DFT results

| crystal | symmetry | method | remark | formation energy per atom [eV per atom] | measured |
|---|---|---|---|---|---|
| Zr3MoAl2N2 | P3m1 | WC | doubtful: it includes the strain energy of another functional's geometry | -0.97 | - |
| tetragonal CaLi2O4Si | I-42m | MACE-MPA-0 (machine-learned potential) | - | -2.82 | - |
| trigonal AlNi | P-3m1 | PBEsol | - | -0.17 | AlNi (Pm-3m): formation enthalpy = -117.6 kJ/mol, or -0.60927 eV/atom (298 K, solid alloy from solid Ni and Al) |
| tetragonal ordered AlSb0.25As0.75 | I-42m | r²SCAN+D3(BJ) | - | -0.49 | - |
| rhombohedral C2TaV | R3m | PET-OMat-S (machine-learned potential) | - | 0.02 | - |
| rhombohedral ordered AlP0.5As0.5 | R3m | PBEsol | - | -0.50 | - |
| NaN3 | C2/m | rSCAN | doubtful: it includes the strain energy of another functional's geometry | -0.13 | NaN3 (R-3m): formation enthalpy = 5.19 kcal/mol (298 K) |
| tetragonal BGaP2 | P-4m2 | PBE | - | -0.19 | - |